DFT results

CdAl4Sb4Se (R3m) by SevenNet-l3i5 (machine-learned potential) → minimum optical phonon frequency ω_min at the Γ point (imaginary modes negative) 28.30 cm-1